We ran a mean-field microkinetic model on r2SCAN+rVV10//rev-vdW-DF2 (worse than guessing on published processes) on plasma-free ALD of Rh metal on Rh(111) with [RhCl(CO)<sub>2</sub>]2 and H<sub>2</sub>O (doses: 10 Pa for 2 s then 100 Pa for 10 s, with 5 s purges) (remark: this model missed its lab check; the model has no sink for the precursor's carbon, so any that stays limits growth; the slab's lower magnetic state isn't used; unlimited, CVD-like growth from an endless supply of gas; growth may be false, as it's under a layer whose volatility is assumed) and found that its net number of Rh atoms deposited per unit area per cycle at 300 °C is 0.45 atoms/nm².